{"formula": "BuNH2 adsorbed on Si(100)-(2×1), with one H on each dimer atom", "case": "molecularly adsorbed at 0.85 per nm²", "xc": "RPBE-D3//r2SCAN+rVV10", "remark": "not checked against measurements", "adsorption energy (negative if bound) [eV]": -0.35}
{"formula": "SiH2(NMe2)2 adsorbed on bare Co(0001)", "case": "molecularly adsorbed at 1.19 per nm²", "xc": "vdW-DF2", "remark": "the same calculation in r2SCAN+rVV10 missed its lab check; at best metastable, as a reacted form is lower in r2SCAN+rVV10", "adsorption energy (negative if bound) [eV]": -1.14}
{"formula": "CpH adsorbed on Ru(0001), with a quarter layer of O in hcp hollows (2×2)", "case": "coverage 0.99 per nm², intact", "xc": "vdW-DF2", "remark": "not checked against measurements; a bond of the surface opens", "adsorption energy (negative if bound) [eV]": -0.02}
{"formula": "NH3 on unpassivated amorphous InGaZnO4", "case": "molecularly adsorbed at 0.86 per nm²", "xc": "HSE06-D3//r2SCAN+rVV10", "remark": "not checked against measurements; one small patch, and a learned potential made the glass", "adsorption energy (negative if bound) [eV]": -1.60}